First-principles data

With CCSD(T)//ωB97X-D3(BJ), we obtain for the gas-phase dissociation GeMe2(CF3) → GeMe2 + CF3 (remark: not checked against measurements; a structure keeps a stray imaginary mode) a bond dissociation energy (BDE) at 0 K of 2.15 eV.
With CCSD(T)//ωB97X-D3(BJ), we obtain for the gas-phase dissociation AlMe(acac) → Al(acac) + CH3 (acac: acetylacetonato) (remark: not checked against measurements) a bond dissociation energy (BDE) at 0 K of 1.89 eV.
With r2SCAN-D4//ωB97X-D3(BJ), we obtain for the gas-phase dissociation As(NHMe)3 → As(NHMe)2 + NHMe (remark: not checked against measurements) a bond dissociation energy (BDE) at 0 K of 2.50 eV.
Calculations on the gas-phase dissociation Pd(OH)(hfac) → Pd(hfac) + OH (hfac: hexafluoroacetylacetonato) with B2GP-PLYP-D3(BJ)//ωB97X-D3(BJ) (remark: not checked against measurements) yield a bond dissociation energy (BDE) at 0 K of 2.30 eV.
Calculations on the gas-phase dissociation TiCl3(OEt) → TiCl3 + OEt with CCSD(T)//ωB97X-D3(BJ) (remark: not checked against measurements; some of this molecule's thresholds have a large triples correction; a structure keeps a stray imaginary mode) yield a bond dissociation energy (BDE) at 0 K of 4.36 eV.
Calculations on the gas-phase dissociation Sc(OEt)3 → Sc(OEt)2 + OEt with PBE0-D3(BJ)//ωB97X-D3(BJ) (remark: not checked against measurements; a structure keeps a stray imaginary mode) yield a bond dissociation energy (BDE) at 0 K of 4.63 eV.
With ωB97M-V//ωB97X-D3(BJ), we obtain for the gas-phase dissociation Co(acac)(CO) → Co(CO) + acac (acac: acetylacetonato) (remark: not checked against measurements; spin-contaminated) a bond dissociation energy (BDE) at 0 K of 4.51 eV.
With ωB97M-V//ωB97X-D3(BJ), we obtain for the gas-phase dissociation SbCl3(NMe3) → SbCl3 + NMe3 (remark: not checked against measurements) a bond dissociation energy (BDE) at 0 K of 0.64 eV.
Calculations on the gas-phase dissociation AsH(OiPr)2 → As(OiPr)2 + H with PBE0-D3(BJ)//ωB97X-D3(BJ) (remark: not checked against measurements) yield a bond dissociation energy (BDE) at 0 K of 2.79 eV.
Calculations on the gas-phase dissociation BMe2(NiPr2) → BMe2 + NiPr2 with r2SCAN-D4//ωB97X-D3(BJ) (remark: not checked against measurements) yield a bond dissociation energy (BDE) at 0 K of 4.68 eV.
Calculations on the gas-phase dissociation Cr(CO)5(SMe2) → Cr(CO)4(SMe2) + CO with B2GP-PLYP-D3(BJ)//ωB97X-D3(BJ) (remark: not checked against measurements) yield a bond dissociation energy (BDE) at 0 K of 1.76 eV.
Calculations on the gas-phase dissociation ScH(OiPr)2 → Sc(OiPr)2 + H with B2GP-PLYP-D3(BJ)//ωB97X-D3(BJ) (remark: not checked against measurements) yield a bond dissociation energy (BDE) at 0 K of 3.00 eV.
With B2GP-PLYP-D3(BJ)//ωB97X-D3(BJ), we obtain for the gas-phase dissociation SbH2(OSiMe3) → SbH(OSiMe3) + H (remark: not checked against measurements) a bond dissociation energy (BDE) at 0 K of 2.62 eV.
With ωB97M-V//ωB97X-D3(BJ), we obtain for the gas-phase dissociation MnCp(CO)2(NH3) → MnCp(CO)(NH3) + CO (remark: not checked against measurements; the double hybrid and the other functionals disagree; a ground state's spin is unsure) a bond dissociation energy (BDE) at 0 K of 1.39 eV.
Calculations on the gas-phase dissociation PMe2(NEtMe) → PMe(NEtMe) + CH3 with B2GP-PLYP-D3(BJ)//ωB97X-D3(BJ) (remark: not checked against measurements) yield a bond dissociation energy (BDE) at 0 K of 2.86 eV.